{"formula": "bare InP(110)", "case": "surface In atom (bonded to 3 P, and to In of the adsorbate; level with the adsorbate-free surface's top heavy atom) beside reacted InMe3 (split into C2H6In (on In and P) and CH3 (on P)), coverage 0.68 per nm²", "xc": "r2SCAN on r2SCAN+rVV10 geometries", "remark": "other products may be lower", "Q_Bader of In (ground state) [e]": 0.57, "Q_Bader of In (final state, incl. core-hole charge) [e]": 0.70}